Computed values

We ran DFT-PBEsol on tetragonal O<sub>4</sub>RuW (P-42<sub>1</sub>m) (remark: without LO-TO splitting) and found that its top optical phonon is 839 cm-1.
When tetragonal Fe<sub>2</sub>NiRu (P4/mmm) is calculated with DFT-PBEsol (remark: without LO-TO splitting), the top optical phonon is 244 cm-1.
We ran DFT-PBEsol on tetragonal In<sub>2</sub>Ni (I4/mcm) (remark: without LO-TO splitting) and found that its top optical phonon is 209 cm-1.
When monoclinic S<sub>2</sub>Se<sub>2</sub>SnTi (C2/m) is calculated with DFT (LDA) (remark: without LO-TO splitting), the top optical phonon is 329 cm-1.
We ran DFT-PBE on PbCdSSe (R3m) (remark: without LO-TO splitting) and found that its top optical phonon is 277 cm-1.
When VWSi4 (Cmmm) is calculated with PET-OMAD-S (machine-learned potential) (remark: without LO-TO splitting), the top optical phonon is 422 cm-1.
We ran MACE-MPA-0 (machine-learned potential) on Ta3As2P (Imm2) (remark: without LO-TO splitting) and found that its top optical phonon is 361 cm-1.
When orthorhombic CoPtSi<sub>2</sub> (Pmn2<sub>1</sub>) is calculated with MACE-MPA-0 (machine-learned potential) (remark: without LO-TO splitting), the top optical phonon is 422 cm-1.